According to scalar-relativistic MP2, a free pair of neutral carbon and indium atoms (head-on impact, CM-frame energies, lowest electronic state obtained) (remark: not checked against measurements) has a minimum internuclear distance at a collision energy of 1000 eV of 0.4216 Å and a minimum internuclear distance at a collision energy of 3000 eV of 0.2695 Å. At the HISS level, a-InGaZnO₄:F_i (site occupied as fluoride at defect charge -1, F bound 2.16 Å from Zn and 2.24 Å from In, electron chemical potential at the CBM, ½F₂ reference state) (remark: a learned potential made the glass; not checked against measurements; one site in one model) shows an energy required to form the defect in charge state -1 of -3.67 eV. According to DFT-HSE06, OH on P's site in free-standing monolayer phosphorene has a ground-state charge for electron chemical potential at midgap of 0.00 e and an exclusively stable charge state of 0.00 e. At the RPBE + Boltzmann transport with electron-phonon scattering level, L12 Ni₃Sn in No. 221 (remark: the same calculation in r2SCAN missed its lab check) shows a phonon contribution to the electrical resistivity at 295 K of 38.0 μΩ-cm and an electron mean free path λ at 295 K, from the ρλ product and the phonon-limited resistivity of 9.36 nm. At the transition-state theory on rev-vdW-DF2//r²SCAN+rVV10 level, the reaction Cl* + H* → HCl(g) (recombinative desorption; both atoms leave one Ge atom) with both atoms from the first of two neighbouring top atoms that aren't dimerised (GeH-Cl and GeH-H) on otherwise H-covered Ge(001)-2×1 under +1.5% in-plane strain (2.64 nm² slab cell) (remark: r2SCAN+rVV10 missed its lab check on barriers) shows a log10(k/s⁻¹) at 300 °C of -0.4, a log10(k/s⁻¹) at 400 °C of 1.7 and a log10(k/s⁻¹) at 500 °C of 3.3. At the r²SCAN on r²SCAN+rVV10 geometries level, a Mo atom (in ClMoO2; bonded to 2 O and Cl, and to O of the surface) of reacted MoO2Cl2 (split into ClMoO2 (on In and O) and Cl (on In)) on bare bixbyite In2O3(111) (coverage 0.56 per nm²) (remark: other products may be lower) shows a ground-state partial charge on Mo from Bader analysis of 2.58 e. According to scalar-relativistic MP2, a free pair of neutral silicon and chromium atoms (lowest potential curve found, separated-atom asymptote set to zero) (remark: not checked against measurements) has an interaction potential at an internuclear distance of 0.45 Å of 956.0 eV, an interaction potential at an internuclear distance of 0.5 Å of 709.7 eV, an interaction potential at an internuclear distance of 0.6 Å of 418.5 eV, an interaction potential at an internuclear distance of 0.8 Å of 169.4 eV, an interaction potential at an internuclear distance of 0.9 Å of 102.6 eV and an interaction potential at an internuclear distance of 1 Å of 62.65 eV. According to HSE06 on r²SCAN+rVV10 geometries, antipolar orthorhombic (Pbca) ZrO2 with Ce on 6.25% of the cation sites (clamped to the polar phase's (111) plane at -3% biaxial strain, in its own lowest orientation, one quasi-random Zr30Ce2O64 cell) (remark: not checked against measurements) has a calculated E_gap (counting any defect levels) of 4.29 eV. At the r²SCAN+rVV10 level, Zr(OEt)4 adsorbed on bare Cu(111) (undissociated, 0.67 molecules/nm²) shows a minimum Zr-Cu distance between adsorbate Zr and surface Cu of 2.94 Å, a minimum O-Cu distance between adsorbate O and surface Cu of 2.01 Å, a largest-magnitude change in Zr-O bond length on adsorption (signed) of 0.148 Å and a largest-magnitude change in C-O bond length on adsorption (signed) of 0.031 Å. At the r²SCAN+rVV10 level, the etch step (*Si)GeF3 + *Si-F → *Si + *Si + GeF4(g) (GeF4 leaving, with a neighbour's F; once the site has reacted with 2 F2) on (100)-(2×1) Si₀.₅Ge₀.₅ with one F on each dimer atom (initial Ge site coordination: 3 F at 1.70/1.74/1.75 Å + 1 Si at 2.38 Å, A_cell = 1.22 nm²) (remark: one random arrangement of the alloy; other bonds change too) shows a ZPE correction to ΔE_r to the separated products of -0.06 eV. According to RPBE ΔSCF on r²SCAN+rVV10 geometries, a Cl atom (in C3H7ClSi; bonded to Si, and to Co of the surface) of reacted Si(nPr)Cl3 (split into C3H7ClSi (on Co) and 2 × Cl (on Co)) on clean Co(0001) (surface concentration Γ = 1.19 nm⁻²) (remark: not checked against measurements; other products may be lower) has a core-level Cl 2p3/2 binding-energy shift (relative to Cl bonded to Si in gaseous Si(nPr)Cl3, after adding the adsorbate-free surface's work function) of -2.47 eV. At the DFT-PBEsol level, GaN (wurtzite), Hf content 18.8% of cation sites, compensating cation vacancies 6.25% of cation sites (fully relaxed, single Ga₃₆Hf₉N₄₈ SQS, single domain) (remark: not checked against measurements; functionals disagree widely) shows a piezoelectric stress coefficient e33 of 1.13 C/m². According to DFT-r2SCAN, an O atom (bonded to 2 In and 2 Zn; 3.18 Å from the defect) at an O vacancy (charge +2; the missing O was bonded to 2 In, 1 Ga and 1 Zn; nearest metals Zn at 1.8 Å, Ga at 2.5 Å, In at 2.6 Å, In at 2.7 Å and Zn at 3.5 Å) in amorphous oxide with a metal composition of In:Ga:Zn = 4:2:3 (remark: such values missed their lab check; a learned potential made the glass; the structure isn't a minimum in HSE06) has a ¹⁷O quadrupolar coupling constant C_Q of -4.14 MHz and a quadrupolar asymmetry of 0.83. At the HSE06 on r²SCAN+rVV10 geometries level, a free-standing (001) film of 2 cation layers cut from tetragonal (P42/nmc) HfO2 (indexed on a 3.6 × 3.6 × 5.2 Å cell, bare, held to its symmetry) (remark: this method missed its lab check; keeps its phase only while its symmetry is held; the k-mesh can miss a band edge) shows an E_vac − E_VBM(bulk) averaged over both surfaces of 8.37 eV. At the DFT-HSE06 level, Cl-doped amorphous In-Ga-O (one Cl_O, In:Ga = 2:1) (at an O site with original In–O bond lengths of 2.08, 2.14, 2.15 and 2.40 Å) (remark: a learned potential made the glass; not checked against measurements; one site in one model) shows a reaction energy ΔE for V_O (charge 0) + ½Cl₂ → filled site (charge +1) with E_F at the conduction band minimum (negative if favourable) of -1.03 eV and a reaction energy ΔE for V_O (charge +2) + ½Cl₂ → filled site (charge +1) with E_F at the conduction band minimum (negative if favourable) of -0.70 eV. At the r²SCAN-D4//ωB97X-D3(BJ) level, gaseous Mo(O2CH)⁻ (septet, anion of: (formato)molybdenum) (remark: a ground state's spin is unsure) shows a septet → quintet electronic energy change ΔE_el of 0.34 eV. At the r²SCAN on HSE06 geometries level, Vac_Si in hafnon (hafnium(IV) silicate) (charge 0, spin 1, about C1 symmetry, nucleus: O with 1 O at 1.21 Å, part of the defect and with the most spin) (remark: a lower, rearranged state exists; the state is in doubt) shows a nuclear quadrupole coupling constant of ¹⁷O of -8.89 MHz and a local spin population from Voronoi analysis of 1.036 electrons. At the RPBE//rev-vdW-DF2 level, the reaction NiCp2(g) + SiH3CH3(g) → NiSi(s) + 11/5 CpH(g) + 7/5 H2(g) (remark: this method missed its lab check, putting depositions too far uphill) shows a ΔE_el for the reaction of -0.91 eV, a reaction free energy ΔG(T = 200 °C, p_i = 1 bar for each gas) of -1.84 eV, a reaction free energy ΔG(T = 300 °C, p_i = 1 bar for each gas) of -2.02 eV and a reaction free energy ΔG(T = 400 °C, p_i = 1 bar for each gas) of -2.20 eV. At the r²SCAN+rVV10 level, the reaction MeOH → OMe* + H* (dissociative adsorption) on (0001) face of ruthenium with 0.25 monolayer of atomic oxygen in a (2×2) superstructure on threefold hcp sites (1.01 nm² slab cell) shows a Bader charge of the reacting Ru atom at the transition state of 0.26 e and a Bader charge of the reacting H atom at the transition state of 0.64 e. According to r²SCAN+rVV10 with PBEsol's Born charges and ε∞, rutile-phase TiO₂ containing 2 Sc and 2 Sb in place of Ti atoms per 8 formula units (lowest arrangement found, stress-free, space group C2/m, the ideal rutile cell's axes a ≤ b, single domain at 0 K and fixed strain) (remark: this method missed its lab check; undoped rutile TiO2 comes out much too soft) has an average static dielectric constant of 42.1, a static dielectric constant along a of 47.1, a b-axis static k value of 47.1 and a static dielectric constant along c of 32.1. At the harmonic transition-state theory on rev-vdW-DF2 level, the reaction Al(CH3)3* + MoOCl3* → Al(CH3)3Cl* + MoOCl2* on Mo(110) (remark: this method missed its lab check on barriers; a pose with a barely broken bond is lower; only an estimate, as no saddle converged) shows a 300 °C reverse rate constant per site at unit coverages, log10(k/s⁻¹) of 9.6. At the binary-encounter-Bethe (BEB) theory on Hartree-Fock orbitals with an ωB97M-V threshold level, gaseous InMe2Ph (name: dimethyl(phenyl)indium) (remark: not checked against measurements) shows a maximum total EI cross section of 22.7 Å² and an electron energy at which the ionization cross section peaks of 74 eV. According to RPBE, the (22-43) twin in WC-type MoP (remark: not checked against measurements) has a work of separation of 2.26 J/m2. According to PBEsol on rescaled r²SCAN geometries, C trapped at a vacancy of Al in AuAl2 in Fm-3m (C next to 4 Al and 1 Au, host Au displaced off the lattice sites, including the vacancy's formation, C taken from diamond, removed Al referred to the pure element) (remark: not checked against measurements) has a solution energy E_sol excluding zero-point energy of 3.79 eV. At the DFT-r2SCAN level, the cubic stacking inclusion, four layers thick, on (0001) in gallium mononitride in No. 186 (both faces combined, in a supercell with a 57 Å repeat) (remark: not checked against measurements) shows a calculated band gap of the unfaulted crystal of 2.367 eV. According to r²SCAN with HSE06 band edges, W on Si's site in 3C-SiC in F-43m has a maximum stable charge state, q_max of 2 e and a lowest charge state that is stable of 0.00 e. At the DLPNO-CCSD(T)/CBS//B3LYP-D4 plus ωB97M-V/SMD solvation level, the reaction of the F⁻ anion with Si(OH)F₂–OSiH₃ (model compound for SiO₂) that cleaves the Si–O linkage in water (plus 2 explicit H2O, etchant conc. 1 M, proceeding associatively) (remark: this method missed its lab check; the change with temperature is unreliable) shows a base-10 logarithm of the per-bond Eyring rate in s⁻¹ at 80 °C and an etchant concentration of 1 mol L⁻¹ of -0.3. According to DFT (LDA), tetragonal (P42/nmc) Hf0.5Zr0.5O2 with Ti on 6.25% of the cation sites (clamped to the polar phase's (001) plane at 0% biaxial strain, in its own lowest orientation, one quasi-random Hf15Zr15Ti2O64 cell) (remark: the same calculation in r2SCAN+rVV10 missed its lab check) has an orientationally averaged static dielectric constant, clamped cell of 48.2, a zero-frequency out-of-plane permittivity, strain-clamped, with in-plane fourfold axis of 66.4, a minimum principal value of the static relative permittivity tensor at fixed strain of 19.3, an intermediate principal value of the clamped static dielectric tensor of 49.4 and a highest principal static relative permittivity at constant strain of 76.1. At the DFT-HSE06 level, three-coordinated Ge defect (2 × Ge, 1 × O neighbors) near the interface of Ge(001) with SiO₂ (at a depth of 0.6 Å in the Ge from interface 1) (remark: one site in one model; a metastable level; this method failed its lab check on Si and SiC) shows a thermodynamic transition level ε(+1/0) relative to the Ge valence band maximum of 0.14 eV and a thermodynamic transition level ε(0/-1) relative to the Ge valence band maximum of 0.03 eV. At the DFT-PBEsol level, epitaxial V strained to the in-plane lattice of Au(100) (remark: the same calculation in r2SCAN+rVV10 missed its lab check on wetting; a layer relaxed to another structure in this method) shows an energy change per atom on transferring metal from its unstrained bulk to monolayer 2 of -0.34 eV and an energy change per atom on transferring metal from its unstrained bulk to monolayer 3 of -0.19 eV. According to a collision-limit estimate on r²SCAN-D4//PBE0-D3(BJ), the gas-phase reaction NbCl4(NEtMe) → NbCl4 + NEtMe (remark: not checked against measurements) has an upper bound on log10(k∞/s⁻¹) at 200 °C of -6.7, an upper bound on log10(k∞/s⁻¹) at 300 °C of -2.1 and an upper bound on log10(k∞/s⁻¹) at 400 °C of 1.1. According to DFT-HSE06, Vac_Si in sinoite (disilicon dinitride oxide) (total magnetic moment 1 μB for q = +1 and 0 μB for q = 0) (remark: such values missed their lab check) has a Franck–Condon shift d_FC in charge state +1, from the geometry of charge state 0 of 0.97 eV, a Huang–Rhys factor on the q = +1 potential energy surface, starting from the q = 0 structure of 19, a ħΩ (charge +1, +1/0 configuration coordinate) of 43 meV, a Franck–Condon shift d_FC in charge state 0, from the geometry of charge state +1 of 1.19 eV, a Huang–Rhys factor on the q = 0 potential energy surface, starting from the q = +1 structure of 22 and a ħΩ (charge 0, +1/0 configuration coordinate) of 46 meV.